Simulation summary

compound; symmetry; method; wavelength (dip in reflectance) [nm]; reflectance (dip in reflectance) [%]
Ce-Zn-Ga compound CeZn2Ga2; I4/mmm; r2SCAN meta-GGA; 690; 55